Simulation summary

We ran HSE06 + one-dimensional multiphonon theory on N on O's site in HfO2 (space group Pca21) (on the O site with 3 Hf neighbours at a mean 2.10 Å, net spin 1 μB at charge 0 and 0 μB at charge -1, in a metastable form at charge -1) (remark: from an extrapolated curve; other routes probably dominate; such values missed their lab check badly, and real capture can be far faster) and found that its direct multiphonon capture cross-section at 300 K (hole capture at charge -1) is 2e-16 cm², its direct multiphonon capture cross-section at 150 K (hole capture at charge -1) is 8.2e-17 cm², its direct multiphonon capture cross-section at 450 K (hole capture at charge -1) is 5.5e-16 cm², its direct multiphonon capture coefficient at 300 K (hole capture at charge -1) is 1.3e-09 cm³/s and its activation energy of the capture cross-section near 300 K (hole capture at charge -1) is 0.06 eV.
We ran HSE06 + one-dimensional multiphonon theory on Sb on Zr's site in monoclinic ZrO2 (space group P21/c) (net spin 0 μB at charge +1 and 1 μB at charge 0) (remark: one charge is never the lowest (negative U); the host also self-traps holes; such values missed their lab check badly, and real capture can be far faster) and found that its direct multiphonon capture cross-section at 300 K (hole capture at charge 0) is 1.5e-24 cm², its direct multiphonon capture cross-section at 450 K (hole capture at charge 0) is 2.3e-23 cm² and its direct multiphonon capture coefficient at 300 K (hole capture at charge 0) is 9.7e-18 cm³/s.
When substitutional gold on the silicon site in 3C-SiC (spin state with total moment 3 μB for defect charge 0 and 2 μB for defect charge -1) is calculated with HSE06 + one-dimensional multiphonon theory (remark: the spin is unsure; from an extrapolated curve; such values missed their lab check badly, and real capture can be far faster), the direct multiphonon capture cross-section at 300 K (electron capture at charge 0) is 5.7e-16 cm², the direct multiphonon capture cross-section at 150 K (electron capture at charge 0) is 6e-16 cm², the direct multiphonon capture cross-section at 450 K (electron capture at charge 0) is 6.5e-16 cm², the direct multiphonon capture coefficient at 300 K (electron capture at charge 0) is 1.2e-08 cm³/s and the activation energy of the capture cross-section near 300 K (electron capture at charge 0) is 0.00 eV.
We ran r²SCAN + one-dimensional multiphonon theory with HSE06 coupling on Be on Ga's site next to F on N's site in wurtzite GaN (space group P63mc) (net spin 1 μB at charge 0 and 0 μB at charge -1) (remark: one charge is never the lowest (negative U); from an extrapolated curve; other routes probably dominate; such values missed their lab check badly, and real capture can be far faster) and found that its direct multiphonon capture cross-section at 300 K (hole capture at charge -1) is 4.3e-18 cm².
When substitutional germanium on the titanium site in anatase TiO2 (spin state with total moment 1 μB for defect charge +1 and 0 μB for defect charge 0) is calculated with DD-r²SCAN + one-dimensional multiphonon theory with HSE06 coupling (remark: other routes probably dominate; such values missed their lab check badly, and real capture can be far faster), the direct multiphonon capture cross-section at 300 K (electron capture at charge +1) is 2.4e-21 cm².
When the tellurium-germanium pair (Te_Si–Ge_Si) in Si-I (spin state with total moment 1 μB for defect charge +1 and 0 μB for defect charge 0) is calculated with HISS + one-dimensional multiphonon theory with HSE06 coupling (remark: depends on the cell's size; from an extrapolated curve; other routes probably dominate; such values missed their lab check badly, and real capture can be far faster), the direct multiphonon capture cross-section at 300 K (electron capture at charge +1) is 4.4e-15 cm².
When substitutional rhodium on the hafnium site in ordered Hf0.5Zr0.5O2 (space group #7) (M_tot = 1 μ_B at q = -4, M_tot = 0 μ_B at q = -5, metastable state at q = -4) is calculated with HSE06 + one-dimensional multiphonon theory (remark: it has rearranged away from the named sites; one charge is never the lowest (negative U); the repulsion is overstated; such values missed their lab check badly, and real capture can be far faster), the direct multiphonon capture cross-section at 300 K (electron capture at charge -4) is 1.8e-21 cm², the direct multiphonon capture cross-section at 150 K (electron capture at charge -4) is 2.8e-23 cm², the direct multiphonon capture cross-section at 450 K (electron capture at charge -4) is 1.2e-20 cm², the direct multiphonon capture coefficient at 300 K (electron capture at charge -4) is 1.5e-14 cm³/s and the activation energy of the capture cross-section near 300 K (electron capture at charge -4) is 0.13 eV.
We ran HSE06 + one-dimensional multiphonon theory on Na on Al's site in alpha-Al2O3 (space group R-3c) (net spin 2 μB at charge 0 and 1 μB at charge -1) (remark: the carrier changes its orbital on the way; from an extrapolated curve; near or past the s-wave limit, so it only shows fast capture; such values missed their lab check badly, and real capture can be far faster) and found that its direct multiphonon capture cross-section at 300 K (hole capture at charge -1) is 1.1e-13 cm², its direct multiphonon capture cross-section at 150 K (hole capture at charge -1) is 2.2e-13 cm², its direct multiphonon capture cross-section at 450 K (hole capture at charge -1) is 6.5e-14 cm², its direct multiphonon capture coefficient at 300 K (hole capture at charge -1) is 8.5e-07 cm³/s and its activation energy of the capture cross-section near 300 K (hole capture at charge -1) is -0.03 eV.
When substitutional iridium on the gallium site in zinc-blende GaAs (space group #216) (spin state with total moment 0 μB for defect charge +2 and 1 μB for defect charge +1) is calculated with r²SCAN + one-dimensional multiphonon theory with HSE06 coupling (remark: such values missed their lab check badly, and real capture can be far faster), the direct multiphonon capture cross-section at 300 K (hole capture at charge +1) is 5.2e-16 cm².
We ran HISS + one-dimensional multiphonon theory with HSE06 coupling on Hf on Ga's site next to a vacancy of Ga in β-Ga2O3 (space group C2/m) (on the Ga site with 4 O neighbours at a mean 1.84 Å and the Ga site with 4 O neighbours at a mean 1.84 Å, net spin 1 μB at charge -1 and 0 μB at charge -2, in a metastable form at charge -2) (remark: it has rearranged away from the named sites; one charge is never the lowest (negative U); the host also self-traps holes; from an extrapolated curve; other routes probably dominate; such values missed their lab check badly, and real capture can be far faster) and found that its direct multiphonon capture cross-section at 300 K (hole capture at charge -2) is 2e-17 cm².
We ran DD-r²SCAN + one-dimensional multiphonon theory with HSE06 coupling on the vacancy-aluminum pair (V_O–Al_Si) in low quartz (SiO2) (spin state with total moment 1 μB for defect charge 0 and 0 μB for defect charge -1) (remark: one charge is never the lowest (negative U); such values missed their lab check badly, and real capture can be far faster) and found that its direct multiphonon capture cross-section at 300 K (electron capture at charge 0) is 4.8e-22 cm².